Simulation summary

Formula; Case; Method; Remark; Intensity-weighted average harmonic wavenumber [cm^-1]; Harmonic frequency with H replaced by D [cm^-1]
amorphous SiO2 with 4.1 OH per nm²; "band of the bend of CH bonded to two C and Hf (mixed with the C-C stretch of CH bonded to two C and Hf; the 4th highest in wavenumber of 6 such; 2 modes per cell) at the reacting site after the step O-H* + (O)2Hf(C5H5)(NMe2)* → (O)3Hf(C5H5)* + HNMe2 (earlier: HfCp(NMe2)3 binds at O-H and loses NMe2 as HNMe2, then the grafted group loses NMe2 as HNMe2 to another O-H), 1.5 nm² cell"; r2SCAN+rVV10; "such values missed their lab check in r2SCAN+rVV10; one small patch, and a learned potential made the glass; the product may have lower forms"; 1035; 786